[PBEsol] (001) face of silicon (2×1 structure, rest of the surface covered with H), band of the rock of SiH2 bonded to Ge and Si (mixed with the rock of SiH3 bonded to Si; motion of the slab's own bonds; one mode per cell) at the reacting site after the step Si2H6(g) → Si2H5* + H* (at the two atoms of one dimer (bare Si and bare Ge)), cell covering 2.4 square nanometres (remark: the product may have lower forms; less sure, as it couples to atoms that were held): harmonic wavenumber = 317 1/cm
[r²SCAN+rVV10] SiO2(101) (α-cristobalite, 4.9 single silanols/nm²), band of the O-H stretch of weakly hydrogen-bonded OH bonded to Si (the higher in wavenumber of 2 such; one mode per cell) at the reacting site before the step O-MoCl4* + H2O → O-MoCl3(OH)* + HCl (earlier: MoCl5 binds at O-H and loses Cl as HCl), cell covering 1.6 square nanometres (remark: such values missed their lab check in r2SCAN+rVV10): harmonic wavenumber = 3696 1/cm, harmonic frequency of the deuterated isotopologue (D replacing H) = 2692 1/cm